Simulation summary

crystal  symmetry  case  functional  remark  e²Qq/h (¹⁴N) [MHz]  spin density integrated over the atom's Voronoi cell [electrons]
BN  F-43m  Co on B's site, charge 0, spin 1, about Cs symmetry, nucleus: N with 3 B at 1.51 to 1.53 Å and 1 Co at 1.79 Å, 1.79 Å from the atom with the most spin  r2SCAN on HSE06 geometries  -  -1.15  0.110
periclase (MgO)  -  N(O)–N(O) pair, charge +3, spin 1/2, about C2v symmetry, nucleus: N with 1 N at 1.19 Å and 4 Mg at 1.98 to 2.51 Å, part of the defect, 1.19 Å from the atom with the most spin  r2SCAN on HSE06 geometries  -  5.97  0.386
wurtzite AlN  P63mc  Ga on Al's site next to Ti on Al's site, charge 0, spin 1/2, about C1 symmetry, nucleus: N with 2 Al at 1.87 Å, 1 Ga at 1.93 Å and 1 Ti at 2.05 Å, 2.05 Å from the atom with the most spin  r2SCAN on HSE06 geometries  -  1.02  0.025
sinoite (Si₂N₂O)  -  F(O)–O(N) pair, charge +1, spin 1/2, about C1 symmetry, nucleus: N with 3 Si at 1.71 to 1.74 Å, 1.71 Å from the atom with the most spin  r2SCAN on HSE06 geometries  this charge is never the stable one  -2.13  0.044
α-Al₂O₃  R-3c  N(O)–Y(Al) pair, charge 0, spin 1/2, about C1 symmetry, nucleus: N with 3 Al at 1.88 to 1.99 Å and 1 Y at 2.31 Å, part of the defect and with the most spin  r2SCAN on HSE06 geometries  -  5.98  0.823